Calculated properties

Crystal; System; Functional; Remark; d_min(O_ads-W_surf) [Å]
MoO2Cl2 adsorbed on bare tetragonal W2N(001), of the β-Mo2N type; coverage 0.68 per nm², intact; rev-vdW-DF2; the surface is metastable, as it has a lower form; 1.95